[r2SCAN] tetragonal K2Ag3F8 [P4/mmm]: density of states at the Fermi level = 0.25 per eV per atom
[r2SCAN+U] rhombohedral Cs2U3ReO12 [R-3m]: energy offset ΔE to the next same-spin valence band = 0.00 eV
[r2SCAN shifted to the HSE06 gap] Li2LaCeS4 [P2/m]: calculated absorption onset relative to the band gap = 0.14 eV, E_onset (direct absorption, α = 10/μm) = 5.14 eV, optical absorption coefficient for vertical transitions at a wavelength of 589 nm = 0.00 per μm, ideal solar conversion efficiency of a 0.5 micron thick PV cell without phonon-assisted absorption = 5.5 %
[HSE06] triclinic C14H12CuN6O2S2 [P-1]: calculated lowest direct bandgap = 2.96 eV
[r2SCAN] Sc2PtCu2AuAl2 [P-4m2]: ħω_p = 4.82 eV, root-mean-square Fermi velocity = 5.46 ×10⁵ m/s, ρ·λ = 12.2 ×10⁻¹⁶ Ω m², smallest principal plasma frequency = 4.78 eV, highest plasma frequency ωp in any direction = 4.84 eV, ρλ product along the best axis = 11.8 ×10⁻¹⁶ Ω m²
[r2SCAN] tetragonal NbNi9As2 [P4/mmm]: V/N = 12 Å^3/atom
[r2SCAN+rVV10] Ag2CuSnSe3S [Cm]: ħω_p = 2.26 eV, root-mean-square Fermi velocity = 2.86 ×10⁵ m/s, ρ·λ = 29.1 ×10⁻¹⁶ Ω m², smallest principal plasma frequency = 2.14 eV, highest plasma frequency ωp in any direction = 2.40 eV, ρλ product along the best axis = 25.5 ×10⁻¹⁶ Ω m²
[r2SCAN+rVV10] rhombohedral K3La3ZrS8 [R-3m]: electron effective mass m* = 0.84 m_e
[r2SCAN] tetragonal MnPt7Sb2 [I4/mmm]: Sb 5p orbital occupancy per atom = 3.2, centroid of the occupied Sb 5p PDOS (EF = 0) = -4.87 eV
[r2SCAN] monoclinic PdCuZn6 [C2/m]: real permittivity ε′ at 633 nm = -14, dielectric loss factor ε″ at 633 nm wavelength = 19
[r2SCAN] Ag4Au5 [I4/mmm]: colour parameter L* = 92, CIE a* = -1, b* value = 23, CIELAB chroma = 23
[r2SCAN+U] rhombohedral CdCrF6 [R-3]: Cd 4d orbital occupancy per atom = 9.9, occupied Cd 4d band center relative to the valence band maximum = -5.62 eV, Cr 3d orbital occupancy per atom = 3.6, occupied Cr 3d band center relative to the valence band maximum = -3.24 eV, F 2p orbital occupancy per atom = 5.6, occupied F 2p band center relative to the valence band maximum = -3.03 eV
[r2SCAN+rVV10] monoclinic SrAl2SiS6 [C2/c]: E_form = -1.3 eV per atom
[r2SCAN+U] trigonal CsFeOsO6 [P312]: electron DOS mass mde = 1.9 m_e, NC (300 K) = 6.4e+19 per cm³, energy separation to the next conduction band of the same spin = 0.28 eV, hole effective mass = 7.8 m_e, m*_DOS,h = 12 m_e, hole effective density of states (Nv) at 300 K = 1.1e+21 per cm³
[r2SCAN] monoclinic AgAu2Sn4 [C2/m]: width of the photon-energy range with hyperbolic dispersion = 0.00 eV, mean imaginary dielectric constant ε₂ due to interband transitions at wavelengths of 800 to 2500 nm = 60
[r2SCAN] tetragonal Ba2Pt4SnGe3 [P-4m2]: V/N = 22 Å^3/atom